First-principles data

When the ligand transfer O* + Hacnac → O-H* + acnac* (acnac = 4-iminopent-2-en-2-olate), which hands acnac to a top Sn atom (originally bonded to 5 O) on bare rutile SnO2(110) (1.29 nm² cell) is calculated with HSE06-D3(BJ)//r2SCAN+rVV10 (remark: not checked against measurements; sensitive to the slab's thickness), the adsorption energy before reaction (negative if bound) is -2.68 eV and the reaction energy (from the separated reactants to the product) is -3.01 eV.

We ran r2SCAN+rVV10 on the reaction Si2Cl6 → SiCl3* + SiCl3* (dissociative adsorption; SiCl3 = trichlorosilyl) on TiO₂(101) (anatase), bare (in-plane supercell area of 1.16 nm²) (remark: not checked against measurements) and found that its adsorption energy before reaction (negative if bound) is -0.86 eV, its reaction energy (from the separated reactants to the product) is -0.97 eV and its reaction energy (from the separated reactants to the product, at the best site found) is -1.05 eV.

When the etch step *PH + HCl(g) → Cl (on 1 In) + *PH-H (HCl splitting its H-Cl bond; once the site has reacted with 1 HCl) on bare InP(110) (1.47 nm² cell) is calculated with rev-vdW-DF2//r2SCAN+rVV10 (remark: not checked against measurements), the adsorption energy before reaction (negative if bound) is -0.80 eV and the reaction energy (from the separated reactants to the product) is -0.49 eV.

When the etch step (*Ge)2(*GeH)GeBr + H2O(g) → (*Ge)2GeBr(OH) + *GeH2 (H2O breaking the Ge-Ge dimer bond) on germanium (100) surface in the 2×1 reconstruction with one hydrogen atom at each end of every dimer (simulation cell of 1.28 nm²) is calculated with rev-vdW-DF2//r2SCAN+rVV10 (remark: not checked against measurements), the adsorption energy before reaction (negative if bound) is -0.27 eV and the reaction energy (from the separated reactants to the product) is 0.06 eV.

We ran rev-vdW-DF2//r2SCAN+rVV10 on the ligand transfer F* + AlCl2(CH3) → Cl* + AlFCl(CH3), which hands Cl to a top Si atom (originally bonded to 3 N and 1 F) on F/NH-terminated β-Si₃N₄(0001) (6.0 F/nm², 6.0 NH/nm²) (surface area of 1.50 nm² per cell) (remark: not checked against measurements) and found that its adsorption energy before reaction (negative if bound) is -0.76 eV, its reaction energy (from the separated reactants to the separated products) is 0.33 eV, its reaction energy (from the separated reactants to the adsorbed products, before desorption) is -0.47 eV and its desorption energy of the gaseous product is 0.80 eV.

We ran HSE06-D3(BJ)//r2SCAN+rVV10 on the ligand transfer F* + Al(CH3)2(OCH3) → OCH3* + AlF(CH3)2, which hands OCH3 to a top Si atom (originally bonded to 3 O and 1 F) on α-cristobalite SiO2(101) with 4.9 F per nm² (1.63 nm² cell) (remark: not checked against measurements) and found that its adsorption energy before reaction (negative if bound) is -1.20 eV and its reaction energy (from the separated reactants to the separated products) is -0.36 eV.

When the reaction PH3(g) → PH2* + H* (dissociative adsorption; PH2 goes to the Ga atom and H to the N atom) at two bonded surface atoms (bare Ga and bare N) on bare GaAs(110) surface (A = 1.35 nm² per surface cell) is calculated with rev-vdW-DF2//r2SCAN+rVV10 (remark: not checked against measurements), the adsorption energy before reaction (negative if bound) is -0.67 eV, the reaction energy (from the separated reactants to the product) is -1.46 eV and the reaction energy (from the separated reactants to the product, at the best site found) is -1.78 eV.

When the etch step *Al + *NH2 + HCl(g) → *Al-Cl + NH3(g) (HCl turning NH2 into NH3; once the site has reacted with 1 HCl) on F/H-terminated AlN(101̄0) (one F per surface Al, one H per surface N) (simulation cell of 0.93 nm²) is calculated with r2SCAN+rVV10 (remark: not checked against measurements), the adsorption energy before reaction (negative if bound) is -0.40 eV.